K3MoO(SH)S3 (Pmn21) | r²SCAN+rVV10 | H 1s electron count per atom (filled states) 0.8 | occupied H 1s band centre relative to the VBM -6.41 eV | S 3p electron count per atom (filled states) 4.7 | occupied S 3p band centre relative to the VBM -1.39 eV
CsAuPSeS₂ (C2/m) | r²SCAN+rVV10 | n-type DOS effective mass 0.64 m0 | N_c at 300 K 1.3e+19 cm^-3 | CB1–CB2 separation 0.45 eV | hole effective mass 1.2 m0 | hole DOS mass m_dh 1.3 m0 | hole effective density of states (Nv) at 300 K 3.5e+19 cm^-3
C₅H₁₃NO₇ (P2₁) | r²SCAN+rVV10 | average Bader charge of C 0.95 e | average Bader charge of H 0.39 e | average Bader charge of O -1.25 e | average Bader charge of N -1.15 e
intermetallic Sc₂MoMn (P4mm) | r2SCAN | electric field gradient V_zz at Mo 7.45 ×10²¹ V/m² | quadrupole asymmetry parameter for molybdenum 0.00 | magnitude of the Mo quadrupole coupling constant 3.96 MHz | highest pure quadrupole resonance frequency of molybdenum 1.19 MHz | electric field gradient V_zz at Mn -0.98 ×10²¹ V/m² | quadrupole asymmetry parameter for manganese 0.00
LaCoH6 (R-3m) | r²SCAN + spin-orbit coupling | valence-band spin-splitting energy 0.00 meV | valence-band spin-splitting coefficient α 0.00 eV Å | conduction-band spin splitting 0.00 meV | spin-splitting parameter α of the conduction band 0.00 eV Å
intermetallic Cu₂ZnAl (P4/mmm) | r2SCAN | minimum Cu–Al interatomic distance 2.54 Å | minimum Cu–Zn interatomic distance 2.54 Å
intermetallic MoNi₂Rh (Pmmn) | r2SCAN | Mo 4d electron count per atom (filled states) 5.3 | molybdenum 4d band centre (filled states only, Fermi level at zero) -3.36 eV | Ni 3d electron count per atom (filled states) 8.8 | nickel 3d band centre (filled states only, Fermi level at zero) -2.19 eV | Rh 4d electron count per atom (filled states) 8.2 | rhodium 4d band centre (filled states only, Fermi level at zero) -3.54 eV
barium cobalt titanium oxide Ba₂CoTiO₆ (C2/m) | r²SCAN+U | average volume of barium atoms by Bader partitioning 21.8 Å^3 | average volume of cobalt atoms by Bader partitioning 7.0 Å^3 | average volume of titanium atoms by Bader partitioning 6.8 Å^3 | average volume of oxygen atoms by Bader partitioning 12.7 Å^3
Ba2Ag5Al5 (Amm2) | r2SCAN (remark: metallic, and in good metals electrons carry most of the heat) | bulk-to-shear modulus ratio 1.80 | longitudinal wave velocity 4.26 km s⁻¹ | shear wave velocity 2.41 km s⁻¹ | average sound velocity 2.68 km s⁻¹ | T_Debye 284 K | lower limit of lattice thermal conductivity 0.64 W/(m K)
zirconium niobium carbide Zr₄NbC₅ (I4/mmm) | r2SCAN | G 185 GPa | Young modulus 443 GPa | Poisson ratio 0.20 | ρ_calc 6.78 g/cc | incompressibility K 245 GPa | A_U 0.02
zirconium iridium phosphide ZrIrP (P2₁/m), Mössbauer hyperfine parameters of 193Ir | r2SCAN | ⟨δ⟩ relative to Ir metal -0.73 mm/s
intermetallic TiNbGaAl (Pmmm) | r2SCAN | width of the hyperbolic frequency range 0.00 eV | absorptive part ε_2 of the interband dielectric function averaged from 800 to 2500 nm 35